Calculated properties

## Mg3Sc9O2 in P-3m1
DFT (r2SCAN) results
B: 72.4 GPa

## GaCu2CaS4 in I-42m
DFT (r2SCAN) results
B: 59.8 GPa

## CaRbBr3 in Pnma
r2SCAN+rVV10 results
B: 22.2 GPa

## C20H12FeN8Pt in P-1
r2SCAN+rVV10 results
B: 18.2 GPa

## Zn4Mg7La3 in C2/m
DFT (r2SCAN) results
B: 46.2 GPa

## VTa4B6 in Cmmm
DFT (r2SCAN) results
B: 296 GPa

## Sr4Ca3Pd2 in C2/m
DFT (r2SCAN) results
B: 19.9 GPa

## AlAu4Zr5 in P4/mmm
DFT (r2SCAN) results
B: 114 GPa

## Zn2GeSe4 in I-42m
DFT (r2SCAN) results
B: 40.3 GPa

## Na3Mg(CO3)2Cl in Fd-3
DFT (r2SCAN) results
B: 54.2 GPa

## NiSr2Ba6 in Fm-3m
DFT (r2SCAN) results
B: 9.4 GPa

## AgLaBaO3 in P21/m
DFT (r2SCAN) results
B: 77.0 GPa

## AgHf2Sc2 in I4/mmm
DFT (r2SCAN) results
B: 81.3 GPa

## Ga4PtRh5 in P4/mmm
DFT (r2SCAN) results
B: 215 GPa

## Ti2Ni in Fd-3m
DFT (r2SCAN) results
B: 147 GPa

## Ag2SbPS4 in Cm
DFT (r2SCAN) results
B: 20.1 GPa